First-principles data

compound & symmetry & system & method & remark & isotropic component of the aluminum-27 hyperfine interaction [MHz] & ²⁷Al anisotropic hyperfine constant b (A∥ = a + 2b) [MHz] \\
\hline
α-aluminum oxide & R-3c, No. 167 & F_O, charge 0, spin 1/2, about C2 symmetry, nucleus: Al with 1 F at 1.78 Å and 5 O at 1.85 to 1.97 Å, 2.96 Å from the atom with the most spin, mean of 2 alike & PBEsol on HSE06 geometries & this charge is never the stable one; the isotropic part lacks core polarization & 37.6 & 1.54 \\
wurtzite AlN & P63mc & N on Al's site, charge +1, spin 1/2, about Cs symmetry, nucleus: Al with 4 N at 1.85 to 1.98 Å, 2.8 Å from the atom with the most spin, mean of 2 alike & DD-PBE0 on HSE06 geometries & the isotropic part lacks core polarization & 33.5 & 3.37 \\
alpha-quartz SiO2 & P3221 & Al on Si's site next to As on Si's site, charge -1, spin 1/2, about C1 symmetry, nucleus: Al with 4 O at 1.72 to 1.75 Å, part of the defect, 3.15 Å from the atom with the most spin & r²SCAN on HSE06 geometries & this charge is never the stable one; the isotropic part lacks core polarization & -1.99 & -0.27 \\